Relaxed structures from a DFT study of Ti at the coincidence interface of Cu(111) with two sheets of graphene

They can include metastable forms and reference structures, such as a clean host or a free molecule. Learned potentials proposed many of the starting structures, and made any amorphous part.

A periodic cell (C52Cu84), relaxed in r2SCAN+rVV10 with the first 38 atoms held:
136
Lattice="7.5521 4.3602 0 -7.5521 4.3602 0 0 0 22.0995" pbc="T T T"
C -0.976 0.972 15.995
C 1.734 1.643 15.992
C 3.09 1.979 15.993
C -0.589 2.314 15.988
C 0.766 2.649 15.987
C -2.912 2.985 15.992
C -1.557 3.321 15.987
C 3.477 3.32 15.992
C -5.236 3.655 15.992
C 4.833 3.656 15.995
C -3.881 3.991 15.993
C 1.154 3.991 15.98
C 2.509 4.326 15.987
C -6.204 4.662 15.993
C -1.17 4.662 15.98
C 0.186 4.997 15.978
C 5.22 4.997 15.995
C -3.493 5.333 15.992
C -2.138 5.668 15.987
C 2.897 5.668 15.988
C 4.252 6.003 15.995
C 0.573 6.339 15.98
C 1.929 6.674 15.987
C -1.75 7.01 15.988
C -0.395 7.345 15.987
C -0.008 8.686 15.992
Cu -1.072 1.363 19.25
Cu 5.219 3.543 19.25
Cu 3.962 5.725 19.25
Cu 1.446 1.365 19.251
Cu -4.851 3.544 19.251
Cu -2.331 3.541 19.253
Cu 0.188 3.544 19.256
Cu 2.705 3.545 19.253
Cu -3.59 5.722 19.251
Cu -1.074 5.722 19.256
Cu 1.443 5.726 19.256
Cu 0.183 7.905 19.253
Cu -2.327 2.093 1.232
Cu 0.191 2.093 1.233
Cu 2.709 2.093 1.233
Cu -6.102 4.274 1.233
Cu -3.585 4.273 1.233
Cu -1.068 4.273 1.234
Cu 1.45 4.273 1.234
Cu 3.968 4.273 1.232
Cu 6.485 4.274 1.232
Cu -2.326 6.453 1.233
Cu 0.191 6.453 1.234
Cu 2.708 6.453 1.233
Cu -1.068 1.366 3.286
Cu 1.45 1.366 3.286
Cu -4.844 3.546 3.286
Cu -2.327 3.545 3.286
Cu 0.191 3.546 3.287
Cu 2.708 3.546 3.286
Cu 5.226 3.546 3.286
Cu -3.585 5.726 3.286
Cu -1.068 5.725 3.287
Cu 1.449 5.726 3.287
Cu 3.966 5.726 3.286
Cu 0.191 7.906 3.286
Cu 0.19 0.639 5.339
Cu -3.587 2.818 5.339
Cu -1.068 2.818 5.339
Cu 1.449 2.819 5.34
Cu 3.967 2.818 5.339
Cu -4.845 4.999 5.34
Cu -2.327 4.998 5.34
Cu 0.19 4.998 5.341
Cu 2.707 4.999 5.34
Cu 5.225 4.998 5.338
Cu -1.069 7.178 5.34
Cu 1.448 7.179 5.34
Cu -2.323 2.095 7.385
Cu 0.196 2.095 7.386
Cu 2.714 2.094 7.387
Cu -6.098 4.276 7.387
Cu -3.581 4.275 7.387
Cu -1.063 4.274 7.388
Cu 1.455 4.275 7.388
Cu 3.972 4.274 7.385
Cu 6.489 4.275 7.384
Cu -2.322 6.454 7.387
Cu 0.196 6.455 7.388
Cu 2.712 6.455 7.387
Cu -1.064 1.369 9.415
Cu 1.454 1.37 9.421
Cu -4.841 3.548 9.422
Cu -2.325 3.547 9.419
Cu 0.194 3.549 9.421
Cu 2.714 3.546 9.42
Cu 5.232 3.547 9.416
Cu -3.58 5.727 9.422
Cu -1.062 5.728 9.421
Cu 1.454 5.727 9.422
Cu 3.97 5.726 9.417
Cu 0.197 7.91 9.419
C 0.011 0.073 12.689
C 0.399 1.415 12.686
C 1.754 1.75 12.68
C -1.925 2.086 12.692
C -0.569 2.421 12.688
C -4.249 2.757 12.683
C -2.893 3.092 12.686
C 2.141 3.092 12.68
C 3.497 3.428 12.685
C -5.217 3.763 12.679
C -0.182 3.763 12.68
C 1.173 4.098 12.679
C 6.207 4.098 12.693
C -2.506 4.434 12.68
C -1.15 4.769 12.679
C 3.884 4.77 12.691
C -4.83 5.104 12.679
C 5.24 5.105 12.696
C -3.474 5.44 12.678
C 1.56 5.44 12.678
C 2.916 5.776 12.685
C -0.764 6.111 12.68
C 0.592 6.446 12.68
C -3.087 6.782 12.684
C -1.732 7.117 12.687
C 0.979 7.787 12.682
Cu 0.186 0.638 21.285
Cu -3.591 2.817 21.285
Cu -1.073 2.816 21.286
Cu 1.446 2.817 21.286
Cu 3.962 2.816 21.285
Cu -4.849 4.997 21.285
Cu -2.332 4.996 21.286
Cu 0.186 4.997 21.288
Cu 2.704 4.997 21.286
Cu 5.22 4.997 21.283
Cu -1.074 7.177 21.286
Cu 1.444 7.178 21.286

A periodic cell (C52Cu83Ti, net moment 1.2 μB), relaxed in r2SCAN+rVV10 with the first 38 atoms held:
136
Lattice="7.5521 4.3602 0 -7.5521 4.3602 0 0 0 22.0995" pbc="T T T"
C -0.976 0.972 15.995
C 1.734 1.643 15.992
C 3.09 1.979 15.993
C -0.589 2.314 15.988
C 0.766 2.649 15.987
C -2.912 2.985 15.992
C -1.557 3.321 15.987
C 3.477 3.32 15.992
C -5.236 3.655 15.992
C 4.833 3.656 15.995
C -3.881 3.991 15.993
C 1.154 3.991 15.98
C 2.509 4.326 15.987
C -6.204 4.662 15.993
C -1.17 4.662 15.98
C 0.186 4.997 15.978
C 5.22 4.997 15.995
C -3.493 5.333 15.992
C -2.138 5.668 15.987
C 2.897 5.668 15.988
C 4.252 6.003 15.995
C 0.573 6.339 15.98
C 1.929 6.674 15.987
C -1.75 7.01 15.988
C -0.395 7.345 15.987
C -0.008 8.686 15.992
Cu -1.072 1.363 19.25
Cu 5.219 3.543 19.25
Cu 3.962 5.725 19.25
Cu 1.446 1.365 19.251
Cu -4.851 3.544 19.251
Cu -2.331 3.541 19.253
Cu 0.188 3.544 19.256
Cu 2.705 3.545 19.253
Cu -3.59 5.722 19.251
Cu -1.074 5.722 19.256
Cu 1.443 5.726 19.256
Cu 0.183 7.905 19.253
Cu -2.279 2.084 1.243
Cu 0.24 2.086 1.245
Cu 2.759 2.084 1.243
Cu -6.053 4.267 1.242
Cu -3.536 4.263 1.242
Cu -1.019 4.264 1.246
Cu 1.498 4.264 1.245
Cu 4.016 4.263 1.241
Cu 6.533 4.267 1.241
Cu -2.276 6.445 1.241
Cu 0.239 6.447 1.244
Cu 2.755 6.445 1.242
Cu -0.993 1.358 3.301
Cu 1.525 1.357 3.301
Cu -4.77 3.534 3.299
Cu -2.25 3.533 3.302
Cu 0.265 3.535 3.309
Cu 2.78 3.533 3.301
Cu 5.3 3.535 3.297
Cu -3.506 5.712 3.297
Cu -0.992 5.715 3.302
Cu 1.52 5.713 3.303
Cu 4.037 5.712 3.298
Cu 0.265 7.9 3.298
Cu 4.066 2.801 5.348
Cu -4.743 4.985 5.349
Cu 5.323 4.986 5.348
Cu 0.29 0.635 5.363
Cu -3.487 2.801 5.352
Cu -0.967 2.806 5.372
Cu 1.544 2.806 5.372
Cu -2.219 4.978 5.364
Cu 0.288 4.979 5.374
Cu 2.796 4.978 5.364
Cu -0.967 7.165 5.35
Cu 1.544 7.163 5.351
Cu -2.199 2.076 7.402
Cu 2.837 2.076 7.394
Cu -5.977 4.259 7.392
Cu -3.454 4.251 7.398
Cu 4.091 4.254 7.39
Cu 6.61 4.262 7.393
Cu -2.195 6.433 7.396
Cu 0.313 6.434 7.402
Cu 2.827 6.432 7.396
Cu 0.319 2.104 7.459
Cu -0.919 4.241 7.46
Cu 1.551 4.242 7.463
Cu -0.919 1.348 9.439
Cu 1.615 1.345 9.428
Cu -4.693 3.524 9.416
Cu -2.168 3.513 9.449
Cu 2.869 3.523 9.428
Cu 5.378 3.525 9.415
Cu -3.429 5.702 9.419
Cu -0.915 5.7 9.45
Cu 1.587 5.715 9.441
Cu 4.11 5.702 9.418
Cu 0.339 7.892 9.417
Ti 0.397 3.514 10.355
C 0.177 2.149 12.511
C 1.539 2.485 12.493
C -0.794 3.16 12.521
C 1.929 3.831 12.48
C -0.404 4.508 12.511
C 0.957 4.843 12.488
C -0.21 0.805 12.595
C -2.532 1.483 12.632
C 2.509 1.478 12.577
C -2.152 2.824 12.599
C 4.248 3.161 12.609
C -4.467 3.496 12.645
C 5.603 3.496 12.644
C -3.113 3.832 12.635
C -6.791 4.166 12.626
C 3.286 4.167 12.561
C -5.434 4.502 12.624
C 5.99 4.837 12.635
C -2.725 5.175 12.629
C -1.373 5.516 12.586
C 3.668 5.508 12.611
C -3.692 6.178 12.613
C 1.346 6.187 12.569
C 2.699 6.516 12.612
C -0.981 6.852 12.625
C 0.376 7.186 12.623
Cu 0.211 0.634 21.29
Cu -3.567 2.812 21.289
Cu -1.049 2.812 21.292
Cu 1.47 2.812 21.293
Cu 3.987 2.812 21.289
Cu -4.824 4.993 21.288
Cu -2.307 4.992 21.292
Cu 0.21 4.994 21.295
Cu 2.727 4.993 21.292
Cu 5.244 4.993 21.287
Cu -1.049 7.174 21.289
Cu 1.468 7.174 21.291

A periodic cell (C52Cu84), relaxed in r2SCAN+rVV10 with the first 38 atoms held:
136
Lattice="7.5521 4.3602 0 -7.5521 4.3602 0 0 0 22.0995" pbc="T T T"
C -0.976 0.972 15.995
C 1.734 1.643 15.992
C 3.09 1.979 15.993
C -0.589 2.314 15.988
C 0.766 2.649 15.987
C -2.912 2.985 15.992
C -1.557 3.321 15.987
C 3.477 3.32 15.992
C -5.236 3.655 15.992
C 4.833 3.656 15.995
C -3.881 3.991 15.993
C 1.154 3.991 15.98
C 2.509 4.326 15.987
C -6.204 4.662 15.993
C -1.17 4.662 15.98
C 0.186 4.997 15.978
C 5.22 4.997 15.995
C -3.493 5.333 15.992
C -2.138 5.668 15.987
C 2.897 5.668 15.988
C 4.252 6.003 15.995
C 0.573 6.339 15.98
C 1.929 6.674 15.987
C -1.75 7.01 15.988
C -0.395 7.345 15.987
C -0.008 8.686 15.992
Cu -1.072 1.363 19.25
Cu 5.219 3.543 19.25
Cu 3.962 5.725 19.25
Cu 1.446 1.365 19.251
Cu -4.851 3.544 19.251
Cu -2.331 3.541 19.253
Cu 0.188 3.544 19.256
Cu 2.705 3.545 19.253
Cu -3.59 5.722 19.251
Cu -1.074 5.722 19.256
Cu 1.443 5.726 19.256
Cu 0.183 7.905 19.253
Cu -2.327 2.093 1.232
Cu 0.191 2.093 1.233
Cu 2.708 2.093 1.233
Cu -6.103 4.274 1.233
Cu -3.586 4.273 1.233
Cu -1.068 4.273 1.234
Cu 1.45 4.273 1.234
Cu 3.967 4.273 1.233
Cu 6.484 4.274 1.233
Cu -2.327 6.453 1.233
Cu 0.19 6.454 1.234
Cu 2.708 6.453 1.233
Cu -1.069 1.366 3.287
Cu 1.448 1.366 3.286
Cu -4.845 3.546 3.286
Cu -2.328 3.546 3.287
Cu 0.19 3.546 3.287
Cu 2.707 3.546 3.287
Cu 5.225 3.546 3.287
Cu -3.586 5.726 3.286
Cu -1.069 5.726 3.287
Cu 1.448 5.726 3.287
Cu 3.966 5.726 3.287
Cu 0.19 7.906 3.287
Cu 0.188 0.638 5.34
Cu -3.587 2.818 5.34
Cu -1.07 2.819 5.34
Cu 1.447 2.818 5.34
Cu 3.965 2.818 5.34
Cu -4.846 4.999 5.339
Cu -2.328 4.999 5.34
Cu 0.189 4.998 5.34
Cu 2.706 4.998 5.34
Cu 5.224 4.998 5.341
Cu -1.069 7.179 5.34
Cu 1.448 7.178 5.34
Cu -2.324 2.095 7.388
Cu 0.193 2.095 7.387
Cu 2.711 2.095 7.385
Cu -6.1 4.274 7.385
Cu -3.582 4.275 7.385
Cu -1.065 4.276 7.388
Cu 1.452 4.274 7.388
Cu 3.97 4.274 7.388
Cu 6.487 4.275 7.388
Cu -2.323 6.456 7.387
Cu 0.195 6.454 7.388
Cu 2.712 6.454 7.387
Cu -1.066 1.367 9.422
Cu 1.451 1.366 9.416
Cu -4.839 3.548 9.416
Cu 0.192 3.547 9.422
Cu 2.709 3.547 9.42
Cu 5.228 3.548 9.422
Cu -2.323 3.55 9.42
Cu -3.583 5.73 9.417
Cu -1.064 5.729 9.422
Cu 1.454 5.726 9.422
Cu 3.971 5.728 9.422
Cu 0.195 7.906 9.42
C -0.939 0.937 12.685
C 0.417 1.273 12.691
C -1.907 1.943 12.684
C 3.128 1.943 12.695
C -4.232 2.614 12.691
C 0.804 2.614 12.687
C 2.16 2.95 12.689
C -1.52 3.285 12.683
C -0.164 3.62 12.68
C 4.87 3.62 12.684
C -3.844 3.955 12.696
C 6.226 3.956 12.684
C -2.488 4.291 12.688
C 2.547 4.291 12.684
C -6.168 4.627 12.696
C 3.902 4.627 12.684
C -4.812 4.962 12.699
C 0.223 4.962 12.679
C 1.578 5.297 12.681
C -2.101 5.632 12.686
C -0.746 5.968 12.68
C 4.289 5.968 12.685
C -3.069 6.639 12.689
C 1.965 6.639 12.688
C -0.358 7.31 12.684
C 0.997 7.645 12.69
Cu 0.186 0.638 21.285
Cu -3.592 2.817 21.285
Cu -1.073 2.816 21.286
Cu 1.445 2.817 21.286
Cu 3.962 2.816 21.285
Cu -4.849 4.997 21.285
Cu -2.333 4.996 21.286
Cu 0.185 4.997 21.288
Cu 2.703 4.997 21.286
Cu 5.22 4.997 21.283
Cu -1.074 7.177 21.286
Cu 1.443 7.178 21.286

A periodic cell (C52Cu83Ti, net moment 1.2 μB), relaxed in r2SCAN+rVV10 with the first 38 atoms held:
136
Lattice="7.5521 4.3602 0 -7.5521 4.3602 0 0 0 22.0995" pbc="T T T"
C -0.976 0.972 15.995
C 1.734 1.643 15.992
C 3.09 1.979 15.993
C -0.589 2.314 15.988
C 0.766 2.649 15.987
C -2.912 2.985 15.992
C -1.557 3.321 15.987
C 3.477 3.32 15.992
C -5.236 3.655 15.992
C 4.833 3.656 15.995
C -3.881 3.991 15.993
C 1.154 3.991 15.98
C 2.509 4.326 15.987
C -6.204 4.662 15.993
C -1.17 4.662 15.98
C 0.186 4.997 15.978
C 5.22 4.997 15.995
C -3.493 5.333 15.992
C -2.138 5.668 15.987
C 2.897 5.668 15.988
C 4.252 6.003 15.995
C 0.573 6.339 15.98
C 1.929 6.674 15.987
C -1.75 7.01 15.988
C -0.395 7.345 15.987
C -0.008 8.686 15.992
Cu -1.072 1.363 19.25
Cu 5.219 3.543 19.25
Cu 3.962 5.725 19.25
Cu 1.446 1.365 19.251
Cu -4.851 3.544 19.251
Cu -2.331 3.541 19.253
Cu 0.188 3.544 19.256
Cu 2.705 3.545 19.253
Cu -3.59 5.722 19.251
Cu -1.074 5.722 19.256
Cu 1.443 5.726 19.256
Cu 0.183 7.905 19.253
Cu -2.344 2.1 1.245
Cu 0.174 2.101 1.245
Cu 2.691 2.103 1.246
Cu -6.12 4.281 1.248
Cu -3.605 4.28 1.247
Cu -1.087 4.279 1.245
Cu 1.431 4.282 1.245
Cu 3.95 4.283 1.244
Cu 6.467 4.28 1.245
Cu -2.347 6.462 1.245
Cu 0.171 6.461 1.247
Cu 2.69 6.462 1.248
Cu -1.09 1.376 3.303
Cu 1.425 1.378 3.306
Cu -4.871 3.558 3.313
Cu -2.356 3.557 3.306
Cu 0.163 3.559 3.302
Cu 2.682 3.564 3.302
Cu 5.199 3.558 3.303
Cu -3.615 5.738 3.306
Cu -1.099 5.736 3.303
Cu 1.423 5.742 3.307
Cu 3.941 5.741 3.306
Cu 0.167 7.917 3.307
Cu 0.165 0.649 5.37
Cu -3.625 2.837 5.379
Cu -1.106 2.832 5.355
Cu 1.415 2.836 5.354
Cu 3.928 2.836 5.356
Cu -4.881 5.011 5.378
Cu -2.373 5.01 5.369
Cu 0.152 5.016 5.355
Cu 2.672 5.026 5.37
Cu 5.191 5.017 5.357
Cu -1.104 7.193 5.356
Cu 1.417 7.196 5.379
Cu -2.369 2.116 7.408
Cu 0.153 2.112 7.399
Cu 2.665 2.115 7.405
Cu -1.115 4.291 7.401
Cu 1.407 4.299 7.4
Cu 3.925 4.302 7.404
Cu 6.447 4.291 7.402
Cu -2.374 6.473 7.403
Cu 0.151 6.473 7.407
Cu -6.12 4.279 7.468
Cu -3.651 4.282 7.465
Cu 2.668 6.502 7.468
Cu -1.111 1.388 9.426
Cu 1.399 1.396 9.445
Cu 0.139 3.572 9.423
Cu 2.659 3.579 9.426
Cu 5.175 3.571 9.424
Cu -1.123 5.747 9.426
Cu -3.648 5.756 9.447
Cu 1.4 5.752 9.45
Cu 0.139 7.918 9.446
Cu -2.381 3.57 9.451
Cu 3.928 5.761 9.455
Ti -4.916 3.581 10.379
C -4.008 2.596 12.532
C -3.617 3.943 12.534
C -5.951 4.619 12.522
C -4.589 4.954 12.527
C 2.183 6.62 12.524
C 1.211 7.632 12.518
C -0.72 0.925 12.647
C 0.632 1.266 12.606
C 3.351 1.938 12.613
C 6.444 3.942 12.646
C -2.26 4.279 12.614
C 0.442 4.948 12.648
C 1.794 5.277 12.606
C 4.514 5.948 12.614
C -0.527 5.955 12.646
C -0.147 7.296 12.601
C -1.687 1.929 12.655
C 1.023 2.602 12.65
C 2.38 2.937 12.652
C -1.299 3.272 12.656
C 0.055 3.607 12.672
C 5.09 3.607 12.674
C 2.765 4.277 12.653
C 4.122 4.612 12.655
C -1.88 5.62 12.652
C -2.849 6.627 12.656
Cu 0.177 0.641 21.292
Cu -3.6 2.82 21.293
Cu -1.082 2.82 21.292
Cu 1.436 2.821 21.292
Cu 3.953 2.82 21.291
Cu -4.858 5.001 21.293
Cu -2.343 4.999 21.294
Cu 0.176 5.001 21.294
Cu 2.694 5.002 21.293
Cu 5.212 5.001 21.289
Cu -1.083 7.181 21.292
Cu 1.434 7.182 21.295

A periodic cell (C52Cu84), relaxed in r2SCAN+rVV10 with the first 38 atoms held:
136
Lattice="7.5521 4.3602 0 -7.5521 4.3602 0 0 0 22.0995" pbc="T T T"
C -0.976 0.972 15.995
C 1.734 1.643 15.992
C 3.09 1.979 15.993
C -0.589 2.314 15.988
C 0.766 2.649 15.987
C -2.912 2.985 15.992
C -1.557 3.321 15.987
C 3.477 3.32 15.992
C -5.236 3.655 15.992
C 4.833 3.656 15.995
C -3.881 3.991 15.993
C 1.154 3.991 15.98
C 2.509 4.326 15.987
C -6.204 4.662 15.993
C -1.17 4.662 15.98
C 0.186 4.997 15.978
C 5.22 4.997 15.995
C -3.493 5.333 15.992
C -2.138 5.668 15.987
C 2.897 5.668 15.988
C 4.252 6.003 15.995
C 0.573 6.339 15.98
C 1.929 6.674 15.987
C -1.75 7.01 15.988
C -0.395 7.345 15.987
C -0.008 8.686 15.992
Cu -1.072 1.363 19.25
Cu 5.219 3.543 19.25
Cu 3.962 5.725 19.25
Cu 1.446 1.365 19.251
Cu -4.851 3.544 19.251
Cu -2.331 3.541 19.253
Cu 0.188 3.544 19.256
Cu 2.705 3.545 19.253
Cu -3.59 5.722 19.251
Cu -1.074 5.722 19.256
Cu 1.443 5.726 19.256
Cu 0.183 7.905 19.253
Cu -2.327 2.093 1.233
Cu 0.191 2.093 1.233
Cu 2.708 2.093 1.233
Cu -6.103 4.274 1.233
Cu -3.586 4.273 1.233
Cu -1.069 4.273 1.234
Cu 1.449 4.273 1.234
Cu 3.967 4.273 1.232
Cu 6.484 4.274 1.232
Cu -2.327 6.453 1.233
Cu 0.19 6.454 1.234
Cu 2.708 6.454 1.233
Cu -1.069 1.366 3.286
Cu 1.448 1.366 3.287
Cu -4.846 3.546 3.287
Cu -2.328 3.546 3.287
Cu 0.189 3.546 3.286
Cu 2.707 3.546 3.286
Cu 5.224 3.546 3.286
Cu -3.587 5.726 3.287
Cu -1.07 5.726 3.287
Cu 1.448 5.726 3.287
Cu 3.965 5.726 3.287
Cu 0.189 7.906 3.287
Cu 0.189 0.639 5.34
Cu -3.588 2.819 5.341
Cu -1.07 2.819 5.34
Cu 1.447 2.819 5.339
Cu 3.965 2.819 5.339
Cu -4.846 4.999 5.34
Cu -2.329 4.999 5.34
Cu 0.188 4.999 5.34
Cu 2.706 4.999 5.34
Cu 5.224 4.999 5.34
Cu -1.07 7.179 5.34
Cu 1.447 7.179 5.34
Cu -2.324 2.095 7.388
Cu 0.193 2.095 7.386
Cu 2.71 2.096 7.385
Cu -6.1 4.275 7.386
Cu -3.583 4.275 7.387
Cu -1.066 4.276 7.387
Cu 1.451 4.275 7.387
Cu 3.97 4.276 7.388
Cu 6.487 4.275 7.387
Cu -2.324 6.456 7.387
Cu 0.193 6.454 7.387
Cu 2.711 6.455 7.388
Cu -1.066 1.367 9.421
Cu 1.45 1.367 9.416
Cu -4.84 3.548 9.42
Cu 0.191 3.548 9.421
Cu 2.708 3.548 9.419
Cu 5.227 3.549 9.421
Cu -2.324 3.55 9.42
Cu -3.584 5.731 9.417
Cu -1.065 5.73 9.421
Cu 1.453 5.727 9.422
Cu 3.97 5.729 9.422
Cu 0.194 7.906 9.42
C -0.976 0.904 12.684
C 0.379 1.24 12.691
C -1.945 1.91 12.683
C 3.091 1.91 12.694
C -4.269 2.581 12.689
C 0.767 2.581 12.687
C 2.123 2.916 12.688
C -1.557 3.251 12.682
C -0.201 3.587 12.679
C 4.833 3.587 12.683
C -3.881 3.922 12.694
C 6.189 3.922 12.683
C -2.526 4.257 12.686
C 2.509 4.258 12.683
C -6.205 4.594 12.696
C 3.865 4.593 12.683
C -4.849 4.929 12.698
C 0.186 4.928 12.678
C 1.541 5.264 12.68
C -2.138 5.599 12.684
C -0.783 5.935 12.678
C 4.252 5.935 12.683
C -3.106 6.605 12.688
C 1.928 6.606 12.687
C -0.396 7.277 12.683
C 0.96 7.612 12.689
Cu 0.186 0.638 21.285
Cu -3.592 2.817 21.285
Cu -1.074 2.816 21.286
Cu 1.445 2.817 21.286
Cu 3.962 2.816 21.285
Cu -4.849 4.997 21.285
Cu -2.333 4.996 21.286
Cu 0.185 4.997 21.288
Cu 2.703 4.997 21.286
Cu 5.22 4.997 21.283
Cu -1.074 7.177 21.286
Cu 1.443 7.178 21.287

A slab (C52Cu83Ti), relaxed in r2SCAN+rVV10 with the first 38 atoms held:
136
Lattice="7.5521 4.3602 0 -7.5521 4.3602 0 0 0 31.86" pbc="T T F"
C -0.976 0.972 9.832
C 1.734 1.643 9.83
C 3.09 1.979 9.83
C -0.589 2.314 9.825
C 0.766 2.649 9.824
C -2.912 2.985 9.829
C -1.557 3.321 9.824
C 3.477 3.32 9.829
C -5.236 3.655 9.83
C 4.833 3.656 9.832
C -3.881 3.991 9.83
C 1.154 3.991 9.818
C 2.509 4.326 9.824
C -6.204 4.662 9.83
C -1.17 4.662 9.818
C 0.186 4.997 9.815
C 5.22 4.997 9.832
C -3.493 5.333 9.83
C -2.138 5.668 9.824
C 2.897 5.668 9.825
C 4.252 6.003 9.832
C 0.573 6.339 9.818
C 1.929 6.674 9.824
C -1.75 7.01 9.825
C -0.395 7.345 9.824
C -0.008 8.686 9.829
Cu -1.072 1.363 13.087
Cu 1.446 1.365 13.088
Cu -4.851 3.544 13.088
Cu -2.331 3.541 13.09
Cu 0.188 3.544 13.093
Cu 2.705 3.545 13.09
Cu 5.219 3.543 13.087
Cu -3.59 5.722 13.088
Cu -1.074 5.722 13.093
Cu 1.443 5.726 13.093
Cu 3.962 5.725 13.087
Cu 0.183 7.905 13.09
C 0.35 1.324 6.469
C 1.705 1.659 6.469
C -1.974 1.995 6.469
C -0.618 2.33 6.468
C -4.298 2.665 6.469
C -2.942 3.001 6.469
C 2.093 3.001 6.468
C 3.448 3.336 6.469
C -5.266 3.672 6.469
C -0.231 3.672 6.467
C 1.124 4.007 6.467
C 6.159 4.007 6.469
C -2.555 4.342 6.468
C 7.515 4.343 6.469
C -1.199 4.678 6.467
C 3.835 4.678 6.469
C -4.879 5.013 6.469
C 5.191 5.013 6.47
C -3.523 5.349 6.469
C 1.512 5.349 6.467
C 2.867 5.684 6.468
C -0.812 6.019 6.467
C 0.543 6.355 6.467
C -3.136 6.69 6.469
C -1.78 7.026 6.468
C 0.931 7.696 6.468
Cu 0.186 0.637 15.126
Cu -3.593 2.816 15.127
Cu -1.075 2.816 15.127
Cu 1.444 2.818 15.128
Cu 3.962 2.817 15.126
Cu -4.85 4.995 15.125
Cu -2.334 4.995 15.127
Cu 0.186 4.998 15.128
Cu 2.702 4.998 15.129
Cu 5.218 4.998 15.123
Cu -1.073 7.176 15.127
Cu 1.443 7.177 15.129
Cu -2.329 2.092 17.179
Cu 0.188 2.093 17.177
Cu 2.706 2.088 17.172
Cu -6.105 4.273 17.179
Cu -3.588 4.272 17.179
Cu -1.066 4.275 17.174
Cu 1.448 4.273 17.181
Cu 3.965 4.272 17.178
Cu 6.478 4.275 17.172
Cu -2.329 6.452 17.177
Cu 0.189 6.453 17.181
Cu 2.706 6.453 17.178
Cu -1.072 1.369 19.238
Cu 1.45 1.364 19.238
Cu -4.844 3.545 19.237
Cu 0.193 3.548 19.237
Cu 2.708 3.538 19.226
Cu 5.223 3.549 19.238
Cu -2.32 3.551 19.225
Cu -3.585 5.722 19.238
Cu -1.066 5.729 19.237
Cu 1.45 5.727 19.236
Cu 3.965 5.728 19.236
Cu 0.182 7.912 19.226
Cu 0.182 0.639 21.291
Cu -3.578 2.824 21.289
Cu -1.065 2.825 21.291
Cu 1.45 2.812 21.291
Cu 3.961 2.813 21.291
Cu -4.846 4.991 21.302
Cu -2.322 5.001 21.291
Cu 0.194 5.003 21.302
Cu 2.705 4.989 21.289
Cu 5.216 5.003 21.302
Cu -1.075 7.185 21.291
Cu 1.438 7.184 21.289
Cu 0.191 2.095 23.34
Cu -2.325 6.454 23.34
Cu -2.293 2.091 23.361
Cu 2.709 2.098 23.352
Cu 1.428 4.249 23.359
Cu 3.989 4.249 23.359
Cu -6.114 4.306 23.36
Cu -3.571 4.304 23.361
Cu -1.071 4.272 23.352
Cu 6.488 4.272 23.352
Cu 0.158 6.448 23.359
Ti 2.708 6.454 23.468
Cu -1.048 1.355 25.397
Cu 1.452 1.388 25.396
Cu -2.336 3.542 25.397
Cu 0.171 3.539 25.399
Cu 5.245 3.539 25.396
Cu 2.708 3.562 25.391
Cu -1.085 5.715 25.399
Cu -3.586 5.75 25.397
Cu 0.204 7.9 25.391
Cu -4.842 3.57 25.514
Cu 1.429 5.715 25.512
Cu 3.988 5.718 25.514
